Computed values

According to r2SCAN+rVV10, the reaction Ti-O + NH3 → Ti-NH2 + H-O of one molecule with one Ti-O bond in non-crystalline TiSi2O6 (at one 1.82 Å bond picked for a low transition state, with the attacked Ti bonded to 4 O, and the leaving O to 2 Ti at an angle of 131° to the bond, with the molecule beside it, before it reacts) (remark: a learned potential made the glass) has a distance from the attacked Ti to the leaving O of 1.92 Å, a distance from the attacked Ti to the molecule's N of 2.15 Å, a distance from the molecule's N to the transferred H of 1.03 Å and a distance from the leaving O to the transferred H of 2.75 Å.